DFT results

HSE06 on r2SCAN geometries gives a Zn atom (bonded to 4 O; 2.61 Å from the defect) at interstitial H (charge -1; as H on metal; nearest metals Zn at 1.7 Å, Zn at 1.9 Å, Zn at 2.3 Å, Zn at 2.6 Å and Zn at 3.1 Å) in In-Zn-O in the amorphous phase (In:Zn at. ratio 1:5) (remark: such values missed their lab check; a learned potential made the glass; usually not the lowest form at this charge) a zinc-67 quadrupolar coupling C_Q of -26.6 MHz.

r2SCAN+rVV10 predicts that the band of the umbrella of CH3 bonded to N (3 modes per cell) at the reacting site after the step Si-H* + Hf(NEtMe)4 → Si-Hf(NEtMe)3* + HNEtMe on H-terminated Si(100)-(2×1) (one H per dimer atom) (cell area 1.2 nm²) (remark: the product may have lower forms) has a lowest harmonic normal-mode frequency within the band of 1433 1/cm and a harmonic wavenumber of the highest mode in the band of 1444 1/cm.

scalar-relativistic CCSD(T) predicts that an isolated neutral S–Ni atom pair (lowest state found, classical two-body scattering using the repulsive portion of V(R), COM collision energy) (remark: not checked against measurements) has a momentum-transfer cross section at 100 eV of 2.85 Å².

RPBE at r2SCAN's lattice gives N on O's site next to Si on Ga's site in InGaZnO4 (space group P2/m) (Ga and Zn ordered in rows, charge 0, C1 symmetry, local vibrational mode: the 3rd highest of 4, mainly a stretch of O-Si) (remark: its lab check passed, but had no case like this) a harmonic wavenumber of 789 1/cm.

r2SCAN+rVV10 gives magnesium- and oxygen-doped cubic rocksalt Al0.75Sc0.25N (4.17% of cation sites and 4.17% of anion sites, respectively) (zero pressure, one Al34Sc12Mg2N46O2 SQS) an average Bader charge of Al of 2.53 e, an average Bader charge of Sc of 1.90 e, an average Bader charge of Mg of 1.72 e, an average Bader charge of O of -1.64 e and an average Bader charge of N of -2.37 e.

r²SCAN gives tetragonal (P42/nmc) HfO2 with Ce on 6.25% of the cation sites (clamped to the polar phase's (111) plane at +3% biaxial strain, in its own lowest orientation, one quasi-random Hf30Ce2O64 cell) (remark: the same calculation in r2SCAN+rVV10 missed its lab check; the tetragonal cell is distorted, and is tetragonal only on average) a mean static dielectric constant at fixed strain of 25.0, an out-of-plane static dielectric constant (constant strain, fourfold axis ~55° from the surface normal) of 23.6, a lowest principal low-frequency permittivity at constant strain, electronic plus ionic of 19.6, a second-largest principal static permittivity at constant strain of 27.1 and a highest principal component of the static clamped-strain permittivity of 28.3.

rev-vdW-DF2 on r2SCAN+rVV10 geometries predicts that the reaction Si-O + NH3 → Si-NH2 + H-O of one molecule with one Si-O bond in amorphous-phase Al2SiO5 (average of 3 typical bonds) (remark: the same calculation in r2SCAN+rVV10 missed its lab check on reaction energies; a learned potential made the glass; the search is unsure in glasses with a metal; at some sites the attacked bond doesn't fully break) has a ΔE_rxn (vs. free molecule + empty glass, negative = favourable) of 1.33 eV.

rev-vdW-DF2 with HSE06 band edges predicts that interstitial Zn (Zn_i) in β-MoSi2 (space group P6222, No. 180) (using elemental reference phases for the atomic chemical potentials) (remark: an unsure finite-size correction; a lower state may be missing; not checked against measurements) has a formation energy with the Fermi level at midgap of 6.30 eV and an energetically most favorable charge state, Fermi level halfway between VBM and CBM of 2 e.